1. white tin (tin), biaxial ε∥ = +0.8%, (001) plane: GGA-PBEsol (remark: without LO-TO splitting) highest Γ-point phonon frequency 128 1/cm; vs observed: unstrained Sn (β-Sn, I41/amd): highest zone-centre phonon = 132.5 cm⁻¹ (Γ5 mode, neutron scattering)
2. trigonal CaSn2Ge2 (calcium tin germanide) (P-3m1, trigonal): MACE-MPA-0 (machine-learned potential) C11 43.60 GPa, C12 50.84 GPa, C13 26.76 GPa, C33 50.95 GPa, C44 19.50 GPa